First-principles data

Task: estimate the transition-state theory on r2SCAN+rVV10 result for a single Pd adatom on a pseudomorphic Pd monolayer on Cu(111) (remark: not checked against measurements; the adatom is metastable, as it's lower once it enters or rearranges the surface; the added element's arrangement is assumed; the prefactor is assumed, and may be tenfold off).
Answer: exchange rate per path with a surface atom at 25 °C 0.0097 s⁻¹, exchange rate per path with a surface atom at 100 °C 11 s⁻¹, exchange rate per path with a surface atom at 250 °C 40000 s⁻¹ and exchange rate per path with a surface atom at 400 °C 3.9e+06 s⁻¹